First-principles data

Pr3O4I (Cmcm)
functional: r2SCAN
remark: without LO-TO splitting
highest optical phonon frequency at Γ: 546 cm^-1

sodium erbium fluoride (I41/amd)
functional: PBE0
remark: without LO-TO splitting
highest optical phonon frequency at Γ: 476 cm^-1

BiAu3Sr2 (P21/m)
functional: r2SCAN+rVV10
ρ_calc: 10.35 g cm⁻³
formation energy with respect to competing phases: 49 meV atom⁻¹
cohesive energy Ec: 3.69 eV per atom
electronic density of states at the Fermi level N(EF): 0.44 per eV per atom

VBaO3 (Pm-3m)
functional: r2SCAN
enthalpy of formation: -2.96 eV per atom

SrTiN2 (P4/nmm)
functional: r2SCAN
κL along a at 300 K (BTE, r2SCAN): 11.33 W/m-K
κL along b at 300 K (r2SCAN, phonon BTE): 11.33 W/m-K
κL,c(300 K) from DFT (r2SCAN) + phonon BTE: 9.65 W/m-K
mean free path above which phonons carry half of the heat at 300 K (Boltzmann transport, r²SCAN): 27.9 nm
mean κ_lat at 300 K with no phonon–isotope scattering (r2SCAN phonon BTE): 10.85 W/m-K
Γ_4ph/Γ_total of heat-carrying phonons at 300 K (r2SCAN, BTE): 6.3 %

SrZr4(AsO4)6 (R-3)
functional: r2SCAN
cell volume per atom: 16.0 Å^3/atom

ScBi3S6 (R-3)
functional: r2SCAN+rVV10
ρ_calc: 5.51 g cm⁻³
formation energy with respect to competing phases: 62 meV atom⁻¹
cohesive energy Ec: 3.86 eV per atom

ordered Ba0.5Ca0.5Cd2 (P6/mmm)
functional: PBEsol
Allen–Dynes logarithmic average frequency: 6.7 meV
clean-limit London penetration depth: 71 nm
superconducting coherence length in the clean limit: 317 nm
relative spread of the superconducting gap Δk across the Fermi surface: 51 %
λep⟨(ħω)²⟩: 51 meV²